Crystal; Symmetry; Theory; Perceptual lightness L*; Color coordinate a*; Colour coordinate b*; Chroma C*
SrMgRh2Ge2; P4mm; r2SCAN meta-GGA; 75; -1; 1; 1
Ti2CoP; P2_1/m; r2SCAN meta-GGA; 77; 1; 0.00; 1
Ti6P2O; C2/m; r2SCAN meta-GGA; 80; -2; 4; 5
Sc2Hf3Al; Cmmm; r2SCAN meta-GGA; 79; 3; 4; 5
Mn2GaN; P6_3/mmc; r2SCAN meta-GGA; 77; 1; 4; 4
LaRhZn; C2/m; r2SCAN meta-GGA; 76; 2; -1; 2
Ir3Pd; I4/mmm; r2SCAN meta-GGA; 90; 0.00; 1; 1
Sc2CuSn6; Cmmm; r2SCAN meta-GGA; 85; 0.00; 1; 1